Calculated properties

With PBEsol, we obtain for ordered Na2Se2.5S0.5 (space group Cm) an average volume per atom of 23 Å³/atom.

With LDA, we obtain for a (100)-oriented surface of InAl2P3 (space group Imm2) (7.9 Å thick) (remark: doubtful: it includes the strain energy of another functional's geometry) a surface formation energy of 1.0 J m⁻².

With PBE, we obtain for a (010)-oriented surface of ordered Hf0.5Zr0.5H2 (space group C2/m) (3.5 Å thick) a surface formation energy of 1.6 J m⁻².

With HSE06, we obtain for ordered SnS1.5Se0.5 (space group P21/m) a calculated bandgap energy of 1.5 eV.

Calculations on a (11-20)-oriented surface of Sn2CGe (space group R3m) (5.9 Å thick) with LDA yield an ionization potential of 4.5 eV.

Calculations on a sheet of NbWSe4 (space group C2/m) (1 layer) with r²SCAN+rVV10 yield a work function of 5.5 eV.

Calculations on N(O) (4-fold site) in RhAlO3 (space group P63/mmc) (doped with 16.7% nitrogen) with LAK yield a M_tot per cell of 0.959 μB and a largest local magnetic moment (spin contribution) of 0.564 μB.

With PBE0@PBE, we obtain for a (110)-oriented surface of beta-gallium sesquioxide (space group C2/m) (6.0 Å thick) (remark: doubtful: the cells may differ in a second way, such as a distortion that only some of them made, so their differences needn't come from the stated change) a calculated minimum direct energy gap of 4.722 eV. When bulk Ga2O3 (β, monoclinic, C2/m) is measured, the smallest direct gap is 4.76 eV.